First-principles data

## hexagonal lanthanum oxide, oxygen vacancy next to a nitrogen-for-oxygen substitution, charge -1, at a 4-fold site of O and a 6-fold site of O, Cs symmetry
PBEsol at r2SCAN's lattice results
average distance between the defect N atom and 4 neighboring La atoms: 2.344 Å